First-principles data

cubic ZrB12 (111)/cubic YB12 (111) stack, lattice match 2; r2SCAN+rVV10; W_sep: 6.64 J/m²; shortest interatomic distance across the interface: 1.77 Å; work function difference (ZrB12 minus YB12): -0.817 eV
orthorhombic NiSi (111)/cubic InAs (100) stack; r2SCAN+rVV10 (remark: this method failed a lab check: work of separation); W_sep: 2.02 J/m²